Computed values

splitting of surface-bound CH3CH2I into surface-bound CH2CH2I and one H adatom on Ru(0001) with C6H5C2H5 preadsorbed at an areal density of 1.3 nm⁻², 1.59 nm² cell, PhEt: ethylbenzene
functional: RPBE//rev-vdW-DF2
remark: a reactant or product has no intact minimum; further bonds break past the saddle
activation energy from the adsorbed reactant: 0.15 eV

wurtzite GaN [P6_3mc, no. 186], substitutional Ru impurity at the Ga site (Ru_Ga), charge 0, spin 1/2, about Cs symmetry, nucleus: Ga with 4 N at 1.95 to 1.96 Å, 3.24 Å from the atom with the most spin, mean of 2 alike
functional: PBEsol on HSE06 geometries
⁶⁹Ga quadrupolar coupling constant CQ: 4.39 MHz
N↑ − N↓ in the atom's Voronoi cell: 0.006 electrons

C [Fd-3m], interstitial C at the 90° Shockley partial, Burgers vector 1/6⟨112⟩, line along ⟨110⟩, glide plane (111), core structure: glide set, with the double-period reconstruction, one defect per 10.1 Å of line
functional: r2SCAN meta-GGA
distance from the dislocation core center to the most stable site, q = 0: 0.1 angstrom
Voronoi excess volume, before segregation, of its most favourable core site at charge 0: 3.5 %

Rh_i in amorphous Na2Si2O5, mean over the most stable site of each cell
functional: r2SCAN meta-GGA
remark: not checked against measurements; a learned potential made the glass; inside a band
transition level ε(3+/2+) measured from the VBM: -0.07 eV

Ge dangling bond with two Ge and one O back bonds near the Ge(001)/SiO2 interface, 0.6 Å into the Ge from interface 1, total charge 0, reaction: Ge• + NH3 → Ge-NH2 + H
functional: r2SCAN+rVV10
remark: one path at one site in one model; the bonds that change differ from those named; the released atom ends up bonded, not free; not checked against measurements
ETS − E(DB⁰) − E(NH3, gas): 1.27 eV
final-state energy relative to the isolated neutral dangling bond and gas-phase NH3: 0.92 eV

monoclinic (P21/c) ZrO2 with Zn on 3.12% of the cation sites and compensating vacancies on 1.56% of the O sites, clamped to the polar phase's (001) plane at +2% biaxial strain, in its own lowest orientation, one quasi-random Zr31ZnO63 cell
functional: HSE06 on r2SCAN+rVV10 geometries
remark: not checked against measurements
shift of the highest occupied level from its position in the polar Pca2_1 film, using anion alignment: -0.04 eV
anion-aligned conduction band edge, with the polar Pca21 film's conduction band edge as zero: 0.23 eV

(100)-oriented freestanding β-Ga2O3 (C2/m) film 6 cation layers thick, indexed on a 12.2 × 3.0 × 5.8 Å cell, 2×1 cell, bare, doped with 2 N for O and 1 O vacancy per 35 Å² cell, dopants in the outermost cation layer
functional: r2SCAN+rVV10
remark: this method missed its lab check
dopant segregation energy with respect to the film centre (negative if favourable): -0.033 eV per N

gaseous ReO3Me, name: methyltrioxorhenium
functional: G0W0@ωB97X-D3(BJ)//ωB97X-D3(BJ)
remark: not checked against measurements
ionization energy of occupied level 7, counted from the highest, degenerate levels grouped: 16.0 eV
ionization energy of occupied level 8, counted from the highest, degenerate levels grouped: 23.6 eV
ionization energy of occupied level 9, counted from the highest, degenerate levels grouped: 29.2 eV
ionization energy of occupied level 10, counted from the highest, degenerate levels grouped: 29.9 eV

Cr adatom on W(100)
functional: transition-state theory on RPBE with r2SCAN+rVV10's prefactor
remark: the same calculation in r2SCAN+rVV10 missed its lab check on barriers; functionals disagree on its spin
hopping rate per path in the second easiest direction at 25 °C: 8.6e-06 s⁻¹
hopping rate per path in the second easiest direction at 100 °C: 0.033 s⁻¹
hopping rate per path in the second easiest direction at 250 °C: 410 s⁻¹
hopping rate per path in the second easiest direction at 400 °C: 77000 s⁻¹

fluorinated monoclinic ZrO2(-111), with 18.0 F per nm², ligand transfer F* + SnCl4 → Cl* + SnFCl3, which hands Cl to a top Zr atom (originally bonded to 5 F and 3 O), 1.33 nm² cell
functional: HSE06-D3(BJ)//r2SCAN+rVV10
remark: not checked against measurements; the starting site has a lower form; the surface is metastable, as it has a lower form
energy of adsorption before the reaction step (negative if bound): -0.70 eV
E(adsorbed products) − E(separated reactants): -0.02 eV

the gas-phase ligand exchange NiHCl + BH3 → NiH2 + BH2Cl
functional: PW6B95-D3(BJ)//ωB97X-D3(BJ)
remark: not checked against measurements; a ground state's spin is unsure
enthalpy of reaction at 298 K: 49.1 kJ/mol

otherwise H-saturated Si(110) surface, band of the bend of SiH bonded to three Si (4 modes per cell) beside the reacting site before the step SiH3CH3(g) → SiH3* + CH3* (at two bonded surface atoms (bare Si and bare Si)), lateral cell size 1.3 nm²
functional: r2SCAN+rVV10
mean harmonic wavenumber weighted by IR intensity: 630 1/cm
harmonic frequency with H replaced by D: 470 1/cm

amorphous Ga-Zn oxide (Ga:Zn = 1:5), O atom (neighbours Zn at 1.93 Å (which has 3 O), Zn at 1.97 Å (4 O), Zn at 2.01 Å (4 O), Zn at 2.02 Å (4 O); 2.79 Å from the defect) at an O vacancy (charge 0; the missing O was bonded to 5 Zn; nearest metals Zn at 1.9 Å, Zn at 2.0 Å, Zn at 2.1 Å, Zn at 2.4 Å and Zn at 2.6 Å), 1 eV broadening, energy scale calibrated to ZnO's measured peak
functional: r2SCAN with half a core hole
remark: not checked against measurements; a learned potential made the glass
O K-edge XAS peak cross-section (1st of 2 peaks): 1.13 Mb
O K-edge absorption cross section at the 2nd of 2 peaks: 0.56 Mb

monoclinic HfO2, Si–C complex (Si_Hf–C_O), 4-coordinate O site, mean O–Hf bond length 2.20 Å, spin-only moments 0 μB (charge 0) and 1 μB (charge -1)
functional: HSE06 hybrid DFT
remark: it has rearranged away from the named sites; one charge is never the lowest (negative U); a lower electronic state was found; such values missed their lab check
relaxation energy in charge state 0, from the equilibrium geometry of charge state -1: 2.07 eV

the aqueous cleavage of the Si-N bond of Si(OH)3-NH2 (a cluster model of silicon nitride) by HF2⁻, 1 further explicit water, etchant at 1 mol/L, associative path
functional: r2SCAN-D4/SMD//B3LYP-D4
remark: this method missed its lab check; with so few waters the barrier may be far off; ωB97M-V's Si-N barriers are far below those from measured etch rates
effective activation Gibbs energy at 25 °C (maximum rise above the lowest preceding minimum, reactants included): 44.5 kJ/mol
log₁₀(k_TST/s⁻¹) per bond (25 °C, [etchant] = 1 M): 5.0

CH3CH2O adsorbed on Mo(110) in the presence of 1.7 preadsorbed ethylbenzene molecules per nm², 1.75 nm² cell, PhEt: ethylbenzene
functional: r2SCAN+rVV10//rev-vdW-DF2
remark: the same calculation in rev-vdW-DF2 missed its lab check on clean surfaces; the search may have missed a lower arrangement of the layer; the clean surface's cell may differ in width
change in E_ads with respect to the pristine surface (positive = less strongly bound): 0.25 eV

gas-phase abstraction Sc(acac)3 + OH → Sc(CH3C(O)CHC(CH2)O)(acac)2 + H2O, acac: acetylacetonate
functional: transition-state theory with Eckart tunneling on PBE0-D3(BJ)//ωB97X-D3(BJ)
remark: not checked against measurements; overstated, as the saddle lies below the reactants
log10 of the high-pressure-limit rate constant (cm³ molecule⁻¹ s⁻¹) at 100 °C: -10.1
log10 of the high-pressure-limit rate constant (cm³ molecule⁻¹ s⁻¹) at 200 °C: -10.7
log10 of the high-pressure-limit rate constant (cm³ molecule⁻¹ s⁻¹) at 300 °C: -11.1
log10 of the high-pressure-limit rate constant (cm³ molecule⁻¹ s⁻¹) at 400 °C: -11.3

SiBr4 + SiH2Cl2 → SiHBr3 + SiHBrCl2 (gas-phase ligand exchange)
functional: r2SCAN-D4//ωB97X-D3(BJ)
remark: not checked against measurements
enthalpy of reaction at 298 K: -9.1 kJ/mol

gaseous W(OMe), name: methoxotungsten
functional: binary-encounter-Bethe (BEB) theory on G0W0 levels//ωB97X-D3(BJ)
remark: not checked against measurements; a ground state's spin is unsure
total electron ionization (EI) cross-section maximum: 12.1 Å²
incident electron energy at maximum ionization cross section: 64 eV

InCl3 + GeH4 → InHCl2 + GeH3Cl (gas-phase ligand exchange)
functional: transition-state theory with Eckart tunneling on CCSD(T)//ωB97X-D3(BJ)
remark: not checked against measurements; its basis overbinds saddles with such heavy atoms, so the barrier is probably too low
log10 of the high-pressure-limit rate constant (cm³ molecule⁻¹ s⁻¹) at 100 °C: -25.0
log10 of the high-pressure-limit rate constant (cm³ molecule⁻¹ s⁻¹) at 200 °C: -22.4
log10 of the high-pressure-limit rate constant (cm³ molecule⁻¹ s⁻¹) at 300 °C: -20.7
log10 of the high-pressure-limit rate constant (cm³ molecule⁻¹ s⁻¹) at 400 °C: -19.4

the aqueous cleavage of the Si-N bond of Si(NH2)2F-N(SiH3)2 (a cluster model of silicon nitride) by H3PO4 with H3O⁺, 3 further explicit waters, etchant at 1 mol/L, its parts already together, associative path
functional: ωB97M-V/SMD//B3LYP-D4
remark: this method missed its lab check; probably overstates the barrier, as another protonated group would leave first; ωB97M-V's Si-N barriers are far below those from measured etch rates
effective activation Gibbs energy at 25 °C (maximum rise above the lowest preceding minimum, reactants included): 32.5 kJ/mol
base-10 logarithm of the per-bond Eyring rate in s⁻¹ at 25 °C and a pre-associated etchant concentration of 1 mol L⁻¹: 7.1

interstitial H near the interface of orthorhombic HfO2(100) on amorphous SiO2, 1.8 Å into the amorphous SiO2 from interface 1, bonded to 1 O at charge +1, bonded to 1 Si at charge -1
functional: r2SCAN meta-GGA
remark: one site in one model; the same calculation in HSE06 missed its lab check
ε(+1/-1) − E_VBM (orthorhombic HfO2): 2.84 eV

an O vacancy in amorphous In-W oxide (In:W = 5:1), mean over sites
functional: HSE06 hybrid DFT
remark: a learned potential made the glass; not checked against measurements
lowest single-hop barrier, charge +2, vacancy moving: 0.64 eV

Ag at the Σ3 symmetric tilt boundary with (112) boundary plane and [1-10] tilt axis in fcc Ir, solute at its minimum-energy site, area per solute 0.72 nm²
functional: r2SCAN meta-GGA
nearest Ir neighbor distance of the Ag solute: 2.70 angstrom
QTAIM charge of the Ag solute: 0.21 e
Voronoi volume of the Ag solute: 16.2 Å3